At the dielectric-dependent r²SCAN hybrid on r²SCAN geometries level, the perfect screw dislocation in GaAs (F-43m) (Burgers vector 1/2⟨110⟩, line along ⟨110⟩, core structure: glide set, reconstructed with a double period, dipole array with cores 20 Å apart) (remark: not checked against measurements) shows a line energy of the dislocation, sum of core energy and elastic strain energy of 0.831 eV/Å.